formula & symmetry & theory & E_form [eV atom⁻¹] \\
\hline
LaAu4Pb3 & P4/mmm & PET-OMAD-S (machine-learned potential) & -0.18 \\